crystal	case	method	remark	initial-state O 1s binding-energy shift (relative to its element's mean in the defect-free film) [eV]	initial-state O 1s binding-energy shift (relative to the same atom without the defect) [eV]
amorphous indium zinc oxide with an atomic In:Zn ratio of 1:5	O atom (bonded to 4 Zn; 3.84 Å from the defect) at interstitial H (charge -1; as H on metal; nearest metals In at 1.8 Å, Zn at 2.7 Å, In at 2.8 Å, Zn at 2.9 Å and Zn at 2.9 Å)	r²SCAN	not checked against measurements; a learned potential made the glass; usually not the lowest form at this charge; includes a lasting rearrangement of the glass; without the cell's charged background, about 0.2 eV higher per unit of positive charge; with the core hole its sign may differ	0.16	0.06
amorphous gallium zinc oxide with an atomic Ga:Zn ratio of 1:1	O atom (bonded to 2 Ga and 1 Zn; 2.51 Å from the defect) at interstitial H (charge -1; as a hydroxyl; nearest metals Ga at 2.5 Å, Zn at 2.6 Å, Zn at 2.7 Å, Ga at 2.7 Å and Ga at 3.6 Å)	r²SCAN	not checked against measurements; a learned potential made the glass; metals trap two of the electrons; includes a lasting rearrangement of the glass; without the cell's charged background, about 0.2 eV higher per unit of positive charge; with the core hole its sign may differ	0.58	0.61
amorphous In-Ga-Zn oxide (In:Ga:Zn = 3:1:1)	O atom (bonded to 2 In and 2 Zn; 3.93 Å from the defect) at an O vacancy with one H 2.9 Å away (charge -1; as H on metal; the missing O was bonded to 2 In, 1 Ga and 1 Zn; the metals nearest to the vacant site are In at 1.4 Å, Ga at 1.7 Å, In at 2.5 Å, Zn at 2.5 Å and In at 3.6 Å)	r²SCAN	not checked against measurements; a learned potential made the glass; metals trap two of the electrons, and in HSE06 such forms are almost never as stable as charge +1; without the cell's charged background, about 0.2 eV higher per unit of positive charge; with the core hole its sign may differ	0.03	0.04
amorphous gallium zinc oxide with an atomic Ga:Zn ratio of 2:1	O atom (bonded to 3 Ga and 1 Zn; 3.31 Å from the defect) at an O vacancy (charge +2; the missing O was bonded to 2 Ga and 1 Zn; nearest metals Ga at 1.9 Å, Ga at 2.2 Å, Zn at 2.5 Å, Ga at 3.4 Å and Ga at 3.5 Å)	r²SCAN	not checked against measurements; a learned potential made the glass; without the cell's charged background, about 0.2 eV higher per unit of positive charge; with the core hole its sign may differ	0.56	-0.15